DFT results

compound	symmetry	system	functional	remark	result
ZnRb2Br4	#11	-	r2SCANh	-	magnetization M 0.00 Bohr magnetons per atom
Mg7Ni4V4O17	P1	-	HSE06	-	formation energy from the elements -2.41 eV per atom
WTa2B2	#127	-	r²SCAN	-	magnetization M 0.00 Bohr magnetons per atom
Sr2IrTaO6	P21/c	-	r²SCAN	-	magnetization M 0.00 Bohr magnetons per atom
Zn4SrSe5	#198	-	r2SCAN+rVV10	-	weighted surface energy γ̄ (Wulff shape) 0.56 J m-2; flatness of the Wulff polyhedron 1; elongation of the equilibrium crystal habit 1; equilibrium morphology sphericity 0.97; formation energy of a 5-nanometer particle -0.961 eV per atom
CdNa2GeO4	#121	-	r²SCAN	-	volumetric mass density 4.27 g cm⁻³; cohesive energy per atom 4.05 eV per atom
Ga3InO6	#2	H_i	a hydrogen-like model (on r2SCAN's band mass)	a hydrogen-like estimate	position of the defect's donor level below E_CBM 0.03 eV; deepest defect transition level, from the nearer of the VBM and CBM 0.03 eV
Ni5Ta	#65	-	r²SCAN	-	bulk elastic modulus 234 GPa
Ga3CdY2Ge	#164	(0001) surface	PBEsol	-	surface energy σ 0.69 J m-2
CuGeO3	#10	-	r2SCAN+U+rVV10	-	maximum on-site magnetic moment 0.74 μ_B; saturation magnetization 0.00 T; ferromagnetic stabilization energy relative to the lowest competing magnetic order -14 meV per magnetic atom
Hf12Ta2CdGa4C8Bi4	#10	-	r2SCAN+rVV10	-	volume per atom 18.1 Å³ per atom
Nb3Cu2O10	#14	-	r²SCAN	-	bulk elastic modulus 178 GPa
Ti3MnO6	#1	-	r2SCAN+U	-	volumetric mass density 4.51 g cm⁻³; signed distance to the hull of all other phases (positive above) 15 meV per atom
AgAl5S8	F-43m	-	the study of doping limits (r2SCAN, against HSE06's band edges)	-	p-type doping limit above the VBM 0.88 eV; n-type doping limit below the conduction band minimum 1.00 eV; lower of the two doping limits, each measured into the gap from its band edge 0.88 eV
Be3WN4	Pmn21	-	HSE06	-	calculated direct gap E_g^dir 4.48 eV; calculated E_g^SOC 4.09 eV
Ir2SrSi2	#139	-	r²SCAN	-	volume per atom 17.8 Å³ per atom